When Au on Te's site in α-TeO2 (space group P41212) is calculated with r2SCAN with HSE06 band edges (remark: a further charge may be stable; the carriers may be the host's own; a charge may not be stable), the lowest stable charge is -5 e. When the Cd$_{Ga}$–Sn$_{Ga}$ pair in wurtzite GaN (charge +1, spin 1/2, about Cs symmetry, nucleus: Ga with 4 N at 1.93 to 1.95 Å, 1.95 Å from the atom with the most spin, mean of 2 alike) is calculated with DD-PBE0 on HSE06 geometries, the quadrupole coupling eQVzz/h of ⁶⁹Ga is 14.1 MHz and the net spin on the atom (in its Voronoi cell) is -0.005 electrons. We ran HSE06 on r2SCAN+rVV10 geometries on a bilayer of ZrSSe (S-Zr-Se from the bottom) on SnS$_2$ in AbC BaC stacking (stacking listed bottom to top, anions in uppercase, layers strained to a common in-plane lattice constant) (remark: not checked against measurements) and found that its valence band maximum relative to the vacuum above (at Γ) is -6.381 eV, its share of the valence band maximum on layer 1 from the bottom is 0.00 %, its share of the valence band maximum on layer 2 from the bottom is 100 %, its conduction band minimum relative to the vacuum above (at M) is -5.068 eV, its share of the conduction band minimum on layer 1 from the bottom is 10 % and its share of the conduction band minimum on layer 2 from the bottom is 90 %. We ran r2SCAN+rVV10 on the reaction O-H* + ZnEt2 → O-ZnEt* + C2H6 (first ligand exchange) on hydroxylated MgO(111), with 13.1 bridging OH per nm² (0.91 nm² cell) and found that its highest occupied level of the slab (after the step, with any gaseous product gone, relative to vacuum) is -4.78 eV, its lowest unoccupied level of the slab (after the step, with any gaseous product gone, relative to vacuum) is -1.54 eV and its change in the cell's outward dipole (after the step, with any gaseous product gone, from the surface before the step) is -0.51 e Å. When V_In–3H complex near the interface of a-HfO$_2$ on a-In$_2$O$_3$ (3.0 Å from interface 1 on the amorphous In$_2$O$_3$ side) is calculated with HSE (remark: one site in one model; includes a wider rearrangement of the stack; not checked against measurements), the binding energy (positive if bound) relative to 3 free H atoms (charge +3 before and after) is 13.09 eV, the binding energy (positive if bound) relative to 3 free H atoms (charge +1 before and after) is 12.13 eV, the binding energy (positive if bound) relative to 3 free H atoms (charge 0 before and after) is 13.02 eV and the binding energy (positive if bound) relative to 3 free H atoms (Fermi level at the CBM of amorphous In2O3) is 12.39 eV. When a Ga atom (bonded to 5 O; to 4 O without the defect; 2.33 Å from the defect) at an O vacancy holding one H (charge +1; as H on metal; the missing O was bonded to 3 Ga; nearest metals Ga at 1.6 Å, Ga at 1.9 Å, Ga at 2.3 Å, Ga at 3.2 Å and Ga at 3.6 Å) in amorphous Ga-Zn-O with Ga:Zn = 5:1 is calculated with r²SCAN (remark: not checked against measurements; a learned potential made the glass; includes a lasting rearrangement of the glass; without the cell's charged background, about 0.2 eV higher per unit of positive charge; with the core hole its sign may differ), the initial-state Ga 1s binding-energy shift (relative to its element's mean in the defect-free film) is 0.04 eV and the initial-state Ga 1s binding-energy shift (relative to the same atom without the defect) is 0.17 eV. When the intermediate in the aqueous cleavage of the Si-Si bond of SiH(SiH3)2-SiH3 (a cluster model of silicon) by HF2⁻ (4 further explicit waters, etchant at 1 mol/L, associative path; at this point: adduct) is calculated with B3LYP-D4/C-PCM, the Si-Si distance (bond to the leaving group) is 2.342 Å, the Si-F distance (new bond) is 1.940 Å and the angle between the new bond and the bond to the leaving group is 91 degrees. When the elementary step SiH$_2$I$_2$* → SiHI$_2$* + H* on the Si termination of NiSi$_2$(111) at 8.7 nm⁻² Cl precoverage (A = 1.15 nm²) is calculated with harmonic transition-state theory on RPBE//rev-vdW-DF2 (remark: the surface itself rearranges; the layer rearranges into a higher form than its reference, and a lower one may exist), the log10 of the reaction probability per collision from the gas (300 °C, if the layer doesn't block it) is -34.3. We ran r2SCAN+rVV10 on Ag_n (n = 6) on O-precovered Mo(110) (½ ML O in threefold hollows, 2×1 periodicity) (lowest-energy geometry found, no chemical reaction with the support) (remark: this method missed its lab check; a larger cell may hold a lower, longer shape; the flat form isn't level) and found that its binding energy per atom against isolated adatoms (positive if bound) is 0.09 eV, its energy to detach one atom as an isolated adatom is 0.28 eV, its energy per atom relative to the bulk metal is 0.69 eV, its binding energy per atom against free atoms (positive if bound) is 2.48 eV and its energy to split into adsorbed clusters of 3 and 3 atoms is -0.60 eV. We ran HSE on polar orthorhombic (Pca21) HfO2 with La on 3.12% of the cation sites and P on 3.12% of the cation sites (stress-free, one quasi-random Hf30LaPO64 cell) (remark: not checked against measurements) and found that its Hill bulk modulus is 194 GPa and its Hill shear modulus is 100 GPa. When the C$_{N}$–N$_{O}$ pair in orthorhombic N$_2$OSi$_2$ (space group Cmc2$_1$) (charge -1, spin 1/2, about C1 symmetry, nucleus: C with 3 Si at 1.79 to 1.82 Å, part of the defect and with the most spin) is calculated with HSE, the principal ¹³C hyperfine value (smallest in size) is -6.38 MHz, the principal ¹³C hyperfine value (middle in size) is -6.51 MHz, the principal ¹³C hyperfine value (largest in size) is 186 MHz and the core-polarization part of the isotropic ¹³C hyperfine coupling is -72.7 MHz. When an unsupported 0.66-nm-thick nanosheet with (112) faces, made of tetragonal NbP (space group I4$_1$md) ([1$\bar{1}$0] transport at 300 K, asymmetrically terminated film of 6 atomic planes, Nb-terminated top side decorated with ordered H adatoms at an areal density of 3.4 nm⁻²) is calculated with RPBE on rescaled r2SCAN geometries (remark: not checked against measurements), the ballistic conductance per width is 2.55 G₀/nm, the ballistic conductance per cross-sectional area is 0.300 ×10¹⁵ S/m², the ratio to the bulk's ballistic conductance per area is 4.38 and the ratio to the bulk's conductivity (at the same constant relaxation time) is 1.76.